Computed values

DFT (PBE) gives tetragonal ReWO₆ (space group P4/mmm, tetragonal) (under 9 GPa pressure) a volumetric change of -3.463 %. r2SCAN+rVV10 gives MgCdCu2O4 (space group P4mm) (at 2.5 GPa) a volumetric change of -5.792 %.